First-principles data

Task: estimate the r²SCAN+rVV10 result for the (100) facet of Bi3 Sc1 Se6 (P2₁/m) (BiSe termination above Se, from the bulk band edges).
Answer: electron affinity (EA) 3.8 eV

Q: What does HSE06 hybrid DFT give for Mg on In's site next to Si on In's site in bixbyite In2O3 (Ia-3)?
A: The trap level E_t − E_v (0/+) is 0.98 eV and the trap depth E_c − E_t (0/+) is 1.62 eV.

Task: estimate the r²SCAN with HSE06 band edges result for the N self-interstitial (Nᵢ) in Mg3 N4 W1 (Pmn2₁) (in the growth regime where the defect forms most readily) (remark: further charges may be stable).
Answer: formation energy in the +3 charge state with the Fermi level at the valence band maximum 1.88 eV, formation energy in the +2 charge state with the Fermi level at the valence band maximum 1.96 eV, formation energy in the +1 charge state with the Fermi level at the valence band maximum 2.51 eV, formation energy in the 0 charge state with the Fermi level at the valence band maximum 3.84 eV, formation energy in the -1 charge state with the Fermi level at the valence band maximum 6.73 eV and formation energy in the -2 charge state with the Fermi level at the valence band maximum 10.92 eV

Q: What does r²SCAN with HSE06 band edges give for N substituting for O (N_O) in B6 O18 Sr7 Zr1 (R3̄) (18f (0.04, 0.16, 0.38), growth conditions giving the lowest defect formation energy)?
A: The formation energy with the Fermi level at midgap is 1.82 eV.

Q: What does r²SCAN with HSE06 band edges give for a S-site vacancy (V_S) in Ag2 B1 In1 S4 (I4̄) (in the growth regime where the defect forms most readily)?
A: The formation energy with the Fermi level at midgap is 1.15 eV.

Q: What does HSE06 hybrid DFT give for Fe substituting for Hf (Fe_Hf) in ordered Hf₀.₇₅Zr₀.₂₅S₂ (R3̄m) (remark: further charges may be stable)?
A: The trap level E_t − E_v (−/+) is 0.18 eV, the trap depth E_c − E_t (−/+) is 1.52 eV, the trap level E_t − E_v (2−/−) is 1.36 eV and the trap depth E_c − E_t (2−/−) is 0.34 eV.

Q: What does r²SCAN with HSE06 band edges give for Be substituting for B (Be_B) in B3 Ca5 F1 O9 (Cm) (4b (0.42, 0.3, 0.05))?
A: The trap level E_t − E_v (−/0) is 1.30 eV and the trap depth E_c − E_t (−/0) is 4.74 eV.

Task: estimate the r²SCAN+rVV10 result for As1 Mn1 S4 (C2/m).
Answer: computed bandgap in the monolayer limit 0.00 eV

Q: What does r2SCAN meta-GGA give for the (101) facet of orthorhombic dibarium silicate (Pnma) (2 O termination above Ba)?
A: The γ_surf is 0.8 J m-2.

Q: What does r2SCAN meta-GGA give for the (001) facet of cadmium germanium nitride (I4̄2d) (a half-occupied layer of N termination above CdGe, from the bulk band edges)?
A: The ionization energy is 6.9 eV.

Q: What does r²SCAN with HSE06 band edges give for Ce substituting for Zn (Ce_Zn) in ordered Mg₀.₁₂₅Zn₀.₈₇₅O (P3m1) (1b position, (x, y, z) = (1/3, 2/3, 0.5), growth chemical potentials giving the defect its lowest E_form) (remark: further charges may be stable)?
A: The formation energy in the +2 charge state with the Fermi level at the valence band maximum is -2.78 eV and the formation energy in the +1 charge state with the Fermi level at the valence band maximum is -1.07 eV.

Task: estimate the r2SCAN meta-GGA result for the (201̄) facet of Al45 V7 (C2/m) (4 Al termination above Al).
Answer: vacuum work function 4.4 eV